DFT (r2SCAN) predicts that the La-Zr-Ru-Sn compound LaZr4Ru3Sn (space group P4/nmm) has a compression modulus of 112 GPa.

r2SCAN+rVV10 gives BeP2N4 (space group R-3) a compression modulus of 241 GPa.